{"formula": "clean (0001) face of Al₂O₃ in the alpha phase", "case": "surface Al atom (bonded to 3 O, and to C of the adsorbate; 0.4 Å above the adsorbate-free surface's top heavy atom) beside intact adsorbed pyrrole, adsorbed at a surface density of 0.73 × 10¹⁴ per cm²", "xc": "r2SCAN ΔSCF on r2SCAN+rVV10 geometries", "remark": "its calibration, in a metal, may not carry over", "Al 2p3/2 XPS binding energy referred to the vacuum level of the surface before adsorption and calibrated to a single measured peak [eV]": 78.32}